Task: estimate the r2SCAN+rVV10 result for Ca3Ge2Cl12 (C2/m).
Answer: heat of formation -2.0 eV/atom